Simulation summary

At the r2SCAN with semicore states level, an In atom (bonded to 6 O at 2.11 to 2.31 Å) (the 2nd highest in coupling of 3 such) in non-crystalline In2O3 (non-defective cell, melt-quench realization 3) (remark: such values missed their lab check, which had only other elements; a learned potential made the glass; the sign means little, as η is near 1) shows a ¹¹⁵In C_Q of 214 MHz. At the HSE06 on r2SCAN geometries level, an In atom (bonded to 5 O; 3.28 Å from the defect) at an O vacancy (charge 0; the missing O was bonded to 1 In, 1 Ga and 1 Zn; nearest metals Ga at 1.5 Å, Zn at 1.7 Å, In at 2.3 Å, Zn at 3.0 Å and Zn at 3.2 Å) in low-density a-InGaZnO4 model with ρ = 5.24 g·cm⁻³ (remark: such values missed their lab check, which had only other elements; a learned potential made the glass; the structure isn't a minimum in HSE06) shows a ¹¹⁵In C_Q of -156 MHz. At the r2SCAN level, an In atom (with a share of the trapped electrons; neighbours O at 2.24, 2.24, 2.26, 2.26 and 2.30 Å; nearest metal In at 3.07 Å; 1.87 Å from the defect) at an O vacancy (charge 0; the missing O was bonded to 3 In; nearest metals In at 1.3 Å, In at 1.9 Å, In at 2.6 Å, In at 3.6 Å and Zn at 3.8 Å) in non-crystalline In–Ga–Zn oxide with [In]:[Ga]:[Zn] = 3:1:2 (remark: such values missed their lab check, which had only other elements; a learned potential made the glass) shows a ¹¹⁵In C_Q of -116 MHz and an EFG asymmetry parameter η of 0.25. According to HSE06 on r2SCAN geometries, an In atom (bonded to 5 O at 2.06 to 2.52 Å) in non-crystalline In–Ga–Zn oxide with [In]:[Ga]:[Zn] = 4:2:3 (non-defective cell, melt-quench realization 4) (remark: such values missed their lab check, which had only other elements; a learned potential made the glass) has a ¹¹⁵In C_Q of -223 MHz. At the LAK on r2SCAN geometries level, an In atom (bonded to 5 O; 3.71 Å from the defect) at an O vacancy (charge +2; the missing O was bonded to 4 In; nearest metals In at 2.2 Å, In at 2.2 Å, In at 2.7 Å, In at 3.4 Å and In at 3.7 Å) in amorphous In-Ga-Zn oxide (In:Ga:Zn = 4:1:1) (remark: such values missed their lab check, which had only other elements; a learned potential made the glass; includes a lasting rearrangement of the glass; the sign means little, as η is near 1) shows a ¹¹⁵In C_Q of -222 MHz. At the HSE06 on r2SCAN geometries level, an In atom (bonded to 5 O; 3.65 Å from the defect) at an O vacancy holding one H (charge -1; as H on metal; the missing O was bonded to 3 In; nearest metals In at 2.1 Å, In at 2.1 Å, In at 3.1 Å, In at 3.6 Å and Ga at 3.7 Å) in amorphous In-Ga-Zn oxide (In:Ga:Zn = 10:1:1) (remark: such values missed their lab check, which had only other elements; a learned potential made the glass; it may ionize in a larger cell; metals trap two of the electrons, and in HSE06 such forms are almost never as stable as charge +1; includes a lasting rearrangement of the glass) shows a ¹¹⁵In C_Q of -268 MHz. At the LAK on r2SCAN geometries level, an In atom (bonded to 5 O; 2.15 Å from the defect) at an O vacancy (charge 0; the missing O was bonded to 4 In; nearest metals In at 1.9 Å, In at 2.1 Å, In at 2.2 Å, Ga at 3.3 Å and In at 3.6 Å) in amorphous In-Ga oxide (In:Ga = 1:2) (remark: such values missed their lab check, which had only other elements; a learned potential made the glass) shows a ¹¹⁵In C_Q of -151 MHz. At the r2SCAN level, an In atom (bonded to 5 O; 3.04 Å from the defect) at interstitial H (charge +1; as a hydroxyl; nearest metals Zn at 2.3 Å, Zn at 2.4 Å, Zn at 2.5 Å, Zn at 2.6 Å and Zn at 2.7 Å) in amorphous indium zinc oxide with an atomic In:Zn ratio of 1:3 (remark: such values missed their lab check, which had only other elements; a learned potential made the glass) shows a ¹¹⁵In C_Q of 104 MHz and an EFG asymmetry parameter η of 0.60.